Computed values

| Formula | Symmetry | System | Theory | Remark | Residual resistivity ρ_0 [uOhm cm] | Residual electrical resistivity normalized by defect concentration [μΩ cm per % of sites] |
|---|---|---|---|---|---|---|
| cubic V3Si (trivanadium silicide) | Pm-3n | randomly distributed Si vacancies, defects on 6.2 out of 100 sites in the crystal or 25% of silicon positions, ferromagnetic start, no atomic motion, orientational average, majority and minority spins conducting in parallel | PBEsol + Kubo-Greenwood | spin mixing could raise it; may be somewhat high, as the method gives the perfect crystal a resistivity too; many defects may have changed form on relaxing | 98.3 | 16 |
| cubic Mo (molybdenum) | Im-3m | W randomly substituted for Mo, c = 6.0/100 per lattice site, no phonons, direction-averaged | LDA + Kubo-Greenwood on PBEsol geometries | the extrapolation to zero broadening is over 20% unsure; may be somewhat high, as the method gives the perfect crystal a resistivity too; spin-orbit coupling, which is left out, would probably raise it | 0.35 | 0.058 |
| CoSi | P213 | randomly placed interstitial N atoms, 12.0 per 100 lattice sites, begun with parallel moments, atoms at rest, averaged over directions, two spin channels in parallel | r2SCAN + Kubo-Greenwood on PBEsol geometries | not checked against measurements; spin mixing could raise it; unreliable and perhaps mostly an artifact, as the method gives even the perfect crystal a sizable resistivity; the host has few or slow carriers, so it may be off severalfold; some moments ended antiparallel, which may not be the lowest order; not fully relaxed; this functional tends to overestimate metals' moments | 448 | 37 |
| cubic Ta (tantalum metal) | Im-3m | I randomly substituted for Ta, c = 6.0/100 per lattice site, no phonons, direction-averaged | r2SCAN + Kubo-Greenwood on PBEsol geometries | - | 45.3 | 7.5 |
| Cu | Fm-3m | randomly placed As atoms on Cu sites, 12.0 per 100 lattice sites, atoms at rest, averaged over directions | LDA + Kubo-Greenwood on PBEsol geometries | - | 56.3 | 4.7 |
| NiAl | Pm-3m | randomly placed Cl atoms on Ni sites, 11.8 per 100 lattice sites, or 24% of the Ni sites, atoms at rest, averaged over directions | LDA + Kubo-Greenwood on PBEsol geometries | the lattice partly rebuilt itself on relaxing; a cell changed shape, which a film might not allow | 179 | 15 |
| Ni2Si | Pnma | randomly placed Ni atoms on Si sites, 6.2 per 100 lattice sites, or 19% of the Si sites, begun with parallel moments, atoms at rest, averaged over directions, two spin channels in parallel | PBEsol + Kubo-Greenwood | spin mixing could raise it | 79.5 | 13 |
| cubic CoSi2 (cobalt disilicide) | Fm-3m | carbon atoms inserted at random interstitial positions, 5.8 per 100 host sites, initial site from a DFT search, static lattice, directionally averaged | PBEsol + Kubo-Greenwood | not checked against measurements; the interstitials may not be on their most stable site; another site could change it twofold or more | 57.3 | 9.9 |